Calculated properties

potassium copper sulfide (KCuS$_{2}$) [#127]
functional: r2SCAN
average volume per atom: 23 Å³ per atom

vanadium sulfide (V$_{4}$S$_{7}$) [#147]
functional: r2SCAN
remark: the magnetic order is undecided
maximum on-site magnetic moment: 1.81 μ_B
saturation magnetic polarisation J$_{s}$: 0.36 T
energy change from FM to the most stable non-FM ordering: 3 meV per magnetic atom